At the ωB97M-V//ωB97X-D3(BJ) level, Cl atom loss from gaseous MoCl4(NH2) to form MoCl3(NH2) (remark: not checked against measurements) shows a bond dissociation energy at 0 K of 2.33 eV.

According to PBE0-D3(BJ)//ωB97X-D3(BJ), the gas-phase dissociation AlH2(OiPr) → AlH2 + OiPr (remark: not checked against measurements) has a bond dissociation energy at 0 K of 4.72 eV.

According to ωB97M-V//ωB97X-D3(BJ), the gas-phase dissociation MoMeCl → MoCl + CH3 (remark: not checked against measurements) has a bond dissociation energy at 0 K of 2.32 eV.

According to r2SCAN-D4//ωB97X-D3(BJ), the gas-phase dissociation Mg(tBu)Cl → Mg(tBu) + Cl (remark: not checked against measurements) has a bond dissociation energy at 0 K of 4.72 eV.